Simulation summary

rVV10 predicts that C₂₈F₁₄S₂ (P1̄, #2) has a mean atomic volume of 12.0 Å3/atom. r²SCAN predicts that MoSi2-type Au₂Al has a density of states within about 0.2 eV of the Fermi energy of 0.223 states/eV per atom, a Fermi-surface average of v_F of 12.31 10⁵ m/s, a shear modulus (VRH average) of 30.19 GPa, a polycrystalline Young's modulus (Hill) of 84.83 GPa and a Poisson's ratio ν_H in the Hill approximation of 0.405. PBEsol gives Fe₆Co₂PdNi (P4mm, #99) a net magnetic moment μ of 2.06 μB per atom. PET-MAD-S 1.6 (machine-learned potential) predicts that Y₃Cd₂Al₇ (R3̄m, #166) has an elastic tensor component C44 of 28.79 GPa, a Poisson's ratio ν_H in the Hill approximation of 0.302, a v_L (polycrystal) of 5.061 km s⁻¹, a v_t (polycrystal) of 2.696 km s⁻¹ and a Debye temperature from elastic wave velocities of 328.7 K. r²SCAN predicts that Ba₄In₄AsP₃ (Pm, #6) has a density of states within about 0.4 eV of the Fermi energy of 0.176 states/eV per atom. PET-OMat-S (machine-learned potential) gives w-indium nitride (under biaxial strain of +1.5% in the (0001) plane) a ΔE vs. the undeformed cell of 4.942 meV atom⁻¹ and an average of the two in-plane principal stresses (tension taken as positive) of 3.306 GPa. HSE06 gives Y₂ZnSi (P4/mmm, #123) (remark: doubtful) a density of states within about 0.2 eV of the Fermi energy of 0.303 states/eV per atom. r²SCAN predicts that Ta₂Nb₄As₃Bi₃ (Cm, #8) (under biaxial strain of -3% in the (100) plane) has a mean atomic volume of 19.7 Å3/atom.